HISS gives V_O with added H near the a-SiO2/a-InGaZnO4 interface (model 2) (3.4 Å into the amorphous InGaZnO4 from interface 2) (remark: one site in one model; the glass itself may hold the carrier; the passivant doesn't stay bonded at the defect; includes a wider rearrangement of the stack; its depth differs with its charge; the same calculation in HSE06 missed its lab check) a (+3/+1) charge transition level above the VBM of amorphous InGaZnO4 of 2.72 eV.
r²SCAN gives N substituting for O, with F added, near the a-Al2O3/a-InGaZnO4 interface (0.2 Å into the amorphous InGaZnO4 from interface 1) (remark: one site in one model; a metastable level in HSE06; the glass itself may hold the carrier; includes a wider rearrangement of the stack; its depth differs with its charge; the same calculation in HSE06 missed its lab check) a (+3/+2) charge transition level above the VBM of amorphous InGaZnO4 of 1.38 eV.
HISS predicts that an O vacancy with added H near the interface of amorphous HfO2 on amorphous InGaZnO4 (1.0 Å into the amorphous InGaZnO4 from interface 1) (remark: one site in one model; a metastable level in HSE06; the glass itself may hold the carrier; the passivant doesn't stay bonded at the defect; includes a wider rearrangement of the stack; its depth differs with its charge; the same calculation in HSE06 missed its lab check) has a (+2/+1) charge transition level above the VBM of amorphous InGaZnO4 of 2.71 eV.